Simulation summary

Task: estimate the r2SCAN+SOC result for ordered PbI1.5Br0.5 (P63mc, No. 186).
Answer: energy separation of the spin-split valence bands 3 meV, valence-band spin-splitting strength αv 0.11 eV Å, SOC-induced conduction-band spin splitting 16 meV and CB spin-splitting coefficient α 0.46 eV Å

Task: estimate the r2SCAN+SOC result for Tl2BeSnS4 (thallium beryllium tin sulfide) (I-4, No. 82).
Answer: energy separation of the spin-split valence bands 0.00 meV and SOC-induced conduction-band spin splitting 320 meV

Task: estimate the r2SCAN+SOC result for Ba2BS6 (P21/c).
Answer: energy separation of the spin-split valence bands 0.00 meV, valence-band spin-splitting strength αv 0.00 eV Å, SOC-induced conduction-band spin splitting 0.00 meV and CB spin-splitting coefficient α 0.00 eV Å

Q: What does r2SCAN+SOC give for YBi2O4At (P4/mmm, No. 123)?
A: The energy separation of the spin-split valence bands is 0.00 meV, the valence-band spin-splitting strength αv is 0.00 eV Å, the SOC-induced conduction-band spin splitting is 0.00 meV and the CB spin-splitting coefficient α is 0.00 eV Å.

Q: What does r2SCAN+SOC give for ThTeO5 (C2/c, No. 15)?
A: The energy separation of the spin-split valence bands is 0.00 meV, the valence-band spin-splitting strength αv is 0.00 eV Å, the SOC-induced conduction-band spin splitting is 0.00 meV and the CB spin-splitting coefficient α is 0.00 eV Å.

Q: What does r2SCAN+SOC give for TlBa2YO5 (Cmc21)?
A: The energy separation of the spin-split valence bands is 0.00 meV, the SOC-induced conduction-band spin splitting is 0.00 meV and the CB spin-splitting coefficient α is 0.08 eV Å.

Task: estimate the r2SCAN+SOC result for K2Pt(CN)6 (P-31m).
Answer: energy separation of the spin-split valence bands 0.00 meV, valence-band spin-splitting strength αv 0.00 eV Å, SOC-induced conduction-band spin splitting 0.00 meV and CB spin-splitting coefficient α 0.00 eV Å

Task: estimate the r2SCAN+SOC result for NaTc12Br25 (sodium technetium bromide) (P-1, No. 2).
Answer: energy separation of the spin-split valence bands 0.00 meV, valence-band spin-splitting strength αv 0.00 eV Å, SOC-induced conduction-band spin splitting 0.00 meV and CB spin-splitting coefficient α 0.00 eV Å

Q: What does r2SCAN+SOC give for K2CaI2Cl2 (I4/mmm)?
A: The energy separation of the spin-split valence bands is 0.00 meV, the valence-band spin-splitting strength αv is 0.00 eV Å, the SOC-induced conduction-band spin splitting is 0.00 meV and the CB spin-splitting coefficient α is 0.00 eV Å.

Task: estimate the r2SCAN+SOC result for C8H12ClN3O (P-1).
Answer: energy separation of the spin-split valence bands 0.00 meV, valence-band spin-splitting strength αv 0.00 eV Å, SOC-induced conduction-band spin splitting 0.00 meV and CB spin-splitting coefficient α 0.00 eV Å

Task: estimate the r2SCAN+SOC result for paradamite (Zn2(AsO4)(OH)).
Answer: energy separation of the spin-split valence bands 0.00 meV, valence-band spin-splitting strength αv 0.00 eV Å, SOC-induced conduction-band spin splitting 0.00 meV and CB spin-splitting coefficient α 0.00 eV Å

Task: estimate the r2SCAN+SOC result for Li4RuH6 (lithium ruthenium hydride) (R-3c, No. 167).
Answer: energy separation of the spin-split valence bands 0.00 meV, valence-band spin-splitting strength αv 0.00 eV Å, SOC-induced conduction-band spin splitting 0.00 meV and CB spin-splitting coefficient α 0.00 eV Å

Q: What does r2SCAN+SOC give for Ba2ZnB2S6 (C2/m, No. 12)?
A: The energy separation of the spin-split valence bands is 0.00 meV, the valence-band spin-splitting strength αv is 0.00 eV Å, the SOC-induced conduction-band spin splitting is 0.00 meV and the CB spin-splitting coefficient α is 0.00 eV Å.

Task: estimate the r2SCAN+SOC result for LaMoO4Cl (C2/m, No. 12).
Answer: energy separation of the spin-split valence bands 0.00 meV, valence-band spin-splitting strength αv 0.00 eV Å, SOC-induced conduction-band spin splitting 0.00 meV and CB spin-splitting coefficient α 0.00 eV Å

Q: What does r2SCAN+SOC give for K4HF3 (Pm-3m, No. 221)?
A: The energy separation of the spin-split valence bands is 0.00 meV, the valence-band spin-splitting strength αv is 0.00 eV Å, the SOC-induced conduction-band spin splitting is 0.00 meV and the CB spin-splitting coefficient α is 0.00 eV Å.

Q: What does r2SCAN+SOC give for BaAu2Te2S6 (P-1)?
A: The energy separation of the spin-split valence bands is 0.00 meV, the valence-band spin-splitting strength αv is 0.00 eV Å, the SOC-induced conduction-band spin splitting is 0.00 meV and the CB spin-splitting coefficient α is 0.00 eV Å.